- gas-phase reaction Sn(NMe2) → Sn + NMe2: a collision-limit estimate on CCSD(T)//PBE0-D3(BJ) (remark: not checked against measurements; spin-orbit coupling is treated only roughly) log10 of the upper limit to the high-pressure-limit rate constant (s⁻¹) at 200 °C -9.8, log10 of the upper limit to the high-pressure-limit rate constant (s⁻¹) at 300 °C -5.3, log10 of the upper limit to the high-pressure-limit rate constant (s⁻¹) at 400 °C -2.2
- gaseous SF4Br, name: bromotetrafluorosulfur: binary-encounter-Bethe (BEB) theory on Hartree-Fock orbitals with an ωB97M-V threshold (remark: not checked against measurements; a species has a lower, rearranged form) kiz (Maxwellian, Te = 2 eV) 1.6e-16 m³/s, kiz (Maxwellian, Te = 3 eV) 1.4e-15 m³/s, kiz (Maxwellian, Te = 5 eV) 9.6e-15 m³/s, kiz (Maxwellian, Te = 10 eV) 5.5e-14 m³/s
- indium phosphide (space group F-43m), anti-phase boundary on the (110) plane, after sliding sideways from the ideal structure, under 3% tensile strain along the plane's normal, counting the work against that constant stress, repeated every 30 Å: r2SCAN (remark: not checked against measurements) calculated bandgap of the fault-free crystal 0.778 eV
- slab model of the monoclinic HfO2 (001) surface (P21/c, free-standing, 6 cation layers), with 1 HCl taken up on each face per 26 Å² cell: PBEsol on r2SCAN+rVV10 geometries (remark: not checked against measurements; sensitive to the arrangement of H) absolute difference in E_vac between the top and bottom surfaces 0.00 eV
- clean (001)-oriented C54 TiSi2 surface, C atom (in C2H6NSn; bonded to 3 H and N) of reacted Sn(NMe2)4 (split into C2H6NSn (on Si and Ti), 2 × C2H6N (on Ti) and C2H6N (on Si)), coverage 0.64 per nm²: r2SCAN ΔSCF on r2SCAN+rVV10 geometries (remark: not checked against measurements; the thin slab distorts; the surface is metastable, as it has a lower form; other products may be lower; the hole is probably overscreened in this small cell; a charge-transfer final state, so the main line may lie higher) C 1s binding energy shift with respect to C bound to 3 H and one N in gas-phase TDMASn after adding the work function of the adsorbate-free surface -1.19 eV, final-state (screening) part of the C 1s shift (relative to C bonded to 3 H and N in gaseous Sn(NMe2)4, after adding the adsorbate-free surface's work function) -1.66 eV
- the gas-phase reaction WCl5(OMe2) → WCl5 + Me2O: ωB97M-V//PBE0-D3(BJ) (remark: this method missed its lab check; spin-orbit coupling is treated only roughly) bond dissociation enthalpy (BDE) at 298 K 77.4 kJ mol⁻¹, Gibbs energy change on reaction at 298 K and 1 bar 32 kJ mol⁻¹, Gibbs energy change on reaction at 500 K and 1 bar 0.0 kJ mol⁻¹, Gibbs energy change on reaction at 700 K and 1 bar -30 kJ mol⁻¹
- gaseous PtOCl2⁺, cation of: dichlorooxoplatinum: ωB97M-V//ωB97X-D3(BJ) ground-state spin multiplicity (2S + 1) 2
- ordered Hf0.5Zr0.5O2 (space group Pc), Fe at the Hf position (Fe_Hf), polar orthorhombic phase, Hf and Zr in alternate (001) planes, charge +2, spin 2, about C1 symmetry, nucleus: Zr with 7 O at 2.01 to 2.35 Å, 3.28 Å from the atom with the most spin: PBEsol on HSE06 geometries (remark: not checked against measurements; a lower, rearranged state exists; the ground state is unsure) ⁹¹Zr nuclear quadrupole coupling constant (NQCC) 32.6 MHz
- PtAl (space group P213), Pt vacancy (V_Pt): PBEsol + transition-state theory with r2SCAN vibrations (remark: the same calculation in r2SCAN missed its lab check on diffusion in compounds) base-10 logarithm of the defect diffusivity in cm²/s at 300 °C -21.8
- titanium trialuminide (space group I4/mmm), Zr diffusing by the vacancy mechanism, on Al's site, paired with a vacancy of Al: PBEsol on r2SCAN geometries (remark: not checked against measurements; the host rearranges differently round the pair and the lone vacancy) binding energy of the solute–vacancy pair (positive values mean binding) 0.74 eV
- organosilicate glass (SiCOH) with one methyl group to three Si (modelled as Si30C10O55H30), reaction Si-CH3 + HCl → Si-Cl + CH4 of one molecule with one Si-CH3 bond, at one 1.83 Å bond picked as typical, with the attacked Si bonded to 3 O and 1 C, and the leaving C to 3 H and 1 Si at angles of 110°, 110° and 112° to the bond: rev-vdW-DF2 on r2SCAN+rVV10 geometries (remark: not checked against measurements; the glass is a bond-switching model) energy of the molecular precursor state relative to the gas-phase molecule plus the empty glass -0.05 eV
- (0001) slab in vacuum with 3 cation layers cleaved from bulk wurtzite GaN (space group P6_3mc), 2×2 cell, with 1 × (N³⁻ added on the positive face and N³⁻ taken off on the negative face) per 35 Å² cell: r2SCAN+rVV10 (remark: not checked against measurements) cation interlayer relaxation Δd_1,2 vs. bulk (counted from the P+ surface) 0.5 %, cation interlayer relaxation Δd_2,3 vs. bulk (counted from the P+ surface) -0.1 %
- B(OH)F-OSi(OH)3 + HF + H3O⁺ reaction in water (B-O cleavage, borosilicate glass cluster model), 3 further explicit waters, etchant at 1 mol/L, its parts already together, associative path: LC-ωPBE-D3(BJ)/SMD//B3LYP-D4 (remark: this method missed its lab check; rough, as its top isn't a saddle) free energy of activation ΔG_act (25 °C, max. rise from reactants or any prior minimum, even off-path) 51.0 kJ mol⁻¹, log10 of the Eyring rate constant per bond (s⁻¹) at 25 °C and 1 M preassociated etchant 3.9
- La3Ir2 (space group R-3), r2SCAN structure: PBEsol + Boltzmann transport with a constant mean free path (remark: not checked against measurements; the structure isn't fully relaxed) transverse orbital magnetoresistance ratio averaged over three axes for field times mean free path of 100 T nm 5.9 %, transverse orbital magnetoresistance ratio averaged over three axes for field times mean free path of 1000 T nm 120 %, orbital contribution to the longitudinal magnetoresistance at Bλ = 100 T nm, averaged over x, y and z 3.6 %, orbital contribution to the longitudinal magnetoresistance at Bλ = 1000 T nm, averaged over x, y and z 62 %
- an N vacancy near the interface of Al2O3 on GaN(0001), 3.5 Å into the GaN from interface 2, the N face, (000-1), of GaN against Al2O3, at a site bonded to 4 Ga: TASK (remark: one site in one model; shallow levels aren't counted) thermodynamically stable charge state for EF at the GaN valence band maximum 3 e, q (EF at GaN CBM) -1 e
- TiO2 (anatase) (101) surface, clean before treatment, with O loss of 0.9 atoms/nm² compensated by 2 Br per lost O, reaction O(surface) + 2 HBr(g) → 2 Br(surface) + H2O(g), 1.16 nm² cell: rev-vdW-DF2//r2SCAN+rVV10 (remark: not checked against measurements) mean ΔE_rxn from zero up to this coverage -0.89 eV
- β-silicon nitride (space group P63/m), interstitial H (H_i), net spin 1 μB at charge 0 and 0 μB at charge -1, in a metastable form at charge -1: r2SCAN (remark: one charge is never the lowest (negative U); other motions may carry the capture; one vibration describes it poorly; such barriers missed their lab check, and real ones can be far lower) activation barrier for capture of an electron at charge 0, Marcus model 0.15 eV
- Si42C10O64 model of amorphous silicon oxycarbide containing 9 at.% carbon and no hydrogen, one NH3 molecule, at one cell's lowest site, centred 2.42 Å from the nearest atom of the undisturbed glass, closest contact N to Si 2.03 Å: rev-vdW-DF2 on r2SCAN+rVV10 geometries (remark: not checked against measurements; the glass is a bond-switching model; for the intact gas, which may also react with the glass) incorporation energy relative to the isolated gas species (negative if bound) -0.69 eV
- clean Si(001)-2×1, strained by −3.0% in its plane, reaction In (adatom) + Si (top layer) → In (top layer) + Si (adatom) (an adatom's exchange into the top layer), 2.22 nm² cell: HSE06-D3(BJ)//r2SCAN+rVV10 (remark: not checked against measurements) activation energy barrier (Ea) 1.90 eV, Ea,rev 0.48 eV, overall kinetic barrier (largest cumulative energy climb between any state and a later one) 1.90 eV
- Al(CH3CH(CH2)CH3)3Br* → Al(CH3CH(CH2)CH3)2Br* + CH3CH(CH2)CH3* on the Al-terminated Al3Ta(110) surface: rev-vdW-DF2 (remark: this method puts whole depositions too far uphill) ΔrE for separately adsorbed species -0.54 eV
- the gas-phase dissociative electron attachment e⁻ + PCl5 → PCl4⁻ + Cl: ωB97M-V//ωB97X-D3(BJ) (remark: not checked against measurements) reaction threshold energy from thermochemistry at 0 K -1.35 eV
- adsorbate-free Ir(111) surface, ordered monolayer of the thiol C4H10S (R-SH → RS* + ½ H2, R = butyl), 5.24 molecules per nm², 1 per cell: rev-vdW-DF2 (remark: not checked against measurements; a thicker slab probably binds a little more strongly) SAM formation energy per molecule vs the unfunctionalized surface and gas-phase precursor (negative if exothermic) -1.88 eV, grafting energy per unit area from the vapour onto the ungrafted surface (negative = favourable) -9.9 eV/nm²
- a shorted capacitor of polar (Pca21) HfO2 (001) between Nb-ended NbN(111) electrodes, 8 cation planes thick, rock-salt NbN strained to fit the film, abrupt single-domain model, polarization counted from cubic fluorite: r2SCAN+rVV10 (remark: not checked against measurements) minor principal strain imposed on the electrode to fit the film (positive in tension) -3.4 %, highest eigenvalue of the in-plane strain tensor of the electrode matched to the film (tension positive) -3.2 %
- 4H-silicon carbide (space group P63mc), Si vacancy neighboring interstitial H (V_Si–H_i), 4H polytype, charge -1, C3v symmetry, local vibrational mode: the 3rd highest of 3, mostly of atoms other than the defect's H, in a phonon gap: RPBE at r2SCAN's lattice (remark: its lab check passed, but had no case like this; the ground state's spin is unsure) harmonic vibrational frequency 650 cm-1
- the reaction MoO2Cl2* + SiH3* → MoO2Cl* + SiH3Cl* on Si-terminated Mo3Si(110): harmonic transition-state theory on rev-vdW-DF2 (remark: this method missed its lab check on barriers) common logarithm of the rate constant of the forward reaction in s⁻¹ per site, at 200 °C and unit coverages 3.0, common logarithm of the rate constant of the forward reaction in s⁻¹ per site, at 300 °C and unit coverages 4.7, common logarithm of the rate constant of the forward reaction in s⁻¹ per site, at 400 °C and unit coverages 5.9, log₁₀(k_−1/s⁻¹), reverse step, per site with θ = 1 for each reacting adsorbate, T = 300 °C 2.6
- the gas-phase addition WOCl4 + HCl → W(OH)Cl5: transition-state theory with Eckart tunneling on PW6B95-D3(BJ)//ωB97X-D3(BJ) (remark: not checked against measurements; may be far slower at low pressure) common logarithm of the high-pressure limiting rate coefficient in cm³ molecule⁻¹ s⁻¹ at 100 °C -24.9, common logarithm of the high-pressure limiting rate coefficient in cm³ molecule⁻¹ s⁻¹ at 200 °C -22.5, common logarithm of the high-pressure limiting rate coefficient in cm³ molecule⁻¹ s⁻¹ at 300 °C -20.9, common logarithm of the high-pressure limiting rate coefficient in cm³ molecule⁻¹ s⁻¹ at 400 °C -19.7
- SiO2 (amorphous), one He atom: PBE0-D3(BJ) on r2SCAN+rVV10 geometries (remark: not checked against measurements; a learned potential made the glass) median activation energy of permeability for 5 model cells (peak of the lowest-barrier path across the glass, gas-phase reference) 0.17 eV, overall diffusion barrier along the optimal minimum-energy path (MEP) through the glass, referenced to the lowest-energy site (5-cell median) 0.22 eV
- amorphous ternary oxide containing indium and zinc in a mole ratio of 1 to 3, O atom (bonded to 2 In and 2 Zn; 2.81 Å from the defect) at interstitial H (charge -1; as a hydroxyl; nearest metals Zn at 2.3 Å, Zn at 2.4 Å, In at 2.7 Å, Zn at 2.7 Å and Zn at 2.8 Å): r2SCAN (remark: such values missed their lab check; a learned potential made the glass; it may ionize in a larger cell; metals trap two of the electrons, and in HSE06 such forms are almost never as stable as charge +1) electric quadrupole coupling constant C_Q of the O-17 nucleus 1.92 MHz, quadrupolar asymmetry parameter ηQ 0.60
- Heusler LiIrGa2: RPBE + Boltzmann transport (remark: the same calculation in r2SCAN missed its lab check) carrier mean free path of the electrons at 295 K, as the ρλ product over the electron-phonon resistivity 4.15 nm, electronic mean free path at 295 K, weighted by contribution to the current 4.60 nm
- Cu(cyclo[CCHCHCHCH])(P(CH3)3) adsorbed on Cu(111): rev-vdW-DF2 sum of net atomic Bader charges over the adsorbate -0.17 e, ΔΦ_ads at an area of 1.41 nm² per adsorbate -1.28 eV, highest adsorbate normal-mode frequency (harmonic approximation) 3120 cm-1
- conversion of adsorbed NH3 and adsorbed fluorine into adsorbed NH2 and adsorbed HF on Al/Ni-terminated NiAl(110): optB88-vdW//rev-vdW-DF2 (remark: the same calculation in rev-vdW-DF2 missed its lab check) Ea relative to separately adsorbed reactants 1.42 eV
- H atom in an interstitial position near the boundary between monoclinic ZrO2(001) and amorphous SiO2, 0.9 Å into the amorphous SiO2 from interface 1, bonded to 1 O at charge +1, bonded to 1 Si at charge -1, Fermi level at the VBM of monoclinic ZrO2, against H2 molecules: HISS (remark: one site in one model; includes a wider rearrangement of the stack; not checked against measurements) defect formation energy in charge state -1 5.30 eV